Calculated properties

We ran PBEsol on S2SeTe3Zn6 (space group Cm, no. 8) and found that its bulk elastic modulus is 59 GPa. We ran PBEsol on F6MnV (space group R-3, no. 148) and found that its bulk elastic modulus is 21 GPa. When Mg6OS3Se2 (space group P1, no. 1) is calculated with SevenNet-l3i5 (machine-learned potential), the bulk elastic modulus is 55 GPa. When HgZn5S3Te3 (space group P3m1) is calculated with PET-OMAD-S (machine-learned potential), the bulk elastic modulus is 55 GPa. We ran PBEsol on Heusler TiNi2Ga (space group Fm-3m) and found that its bulk elastic modulus is 186 GPa. When NaIrS2 (space group P-3m1) is calculated with HISS, the bulk elastic modulus is 85 GPa. When VTa4MoC6 (space group P-3m1) is calculated with PBEsol, the bulk elastic modulus is 339 GPa. We ran PBEsol on Au4InSn3 (space group Pmm2, no. 25) and found that its bulk elastic modulus is 91 GPa. When CN2V3 (space group Amm2, no. 38) is calculated with MACE-MPA-0 (machine-learned potential), the bulk elastic modulus is 252 GPa. When Ag2Au4La5Y (space group I4mm, no. 107) is calculated with PBEsol, the bulk elastic modulus is 71 GPa. When Hg3SSeTe (space group Cm) is calculated with PBEsol, the bulk elastic modulus is 50 GPa. We ran PET-MAD-S 1.6 (machine-learned potential) on Sr2F2ClBr (space group P4mm) and found that its bulk elastic modulus is 45 GPa. When BiSiTe3 (space group R-3, no. 148) is calculated with PET-OMat-S+D3(BJ) (machine-learned potential), the bulk elastic modulus is 25 GPa. We ran PBEsol on B4Ta2Ti (space group Immm, no. 71) and found that its bulk elastic modulus is 289 GPa. When CuMn2MoO6 (space group R3, no. 146) is calculated with MACE-MPA-0 (machine-learned potential), the bulk elastic modulus is 81 GPa. When In5Pd2Sr (space group Immm, no. 71) is calculated with SevenNet-0 (machine-learned potential), the bulk elastic modulus is 50 GPa.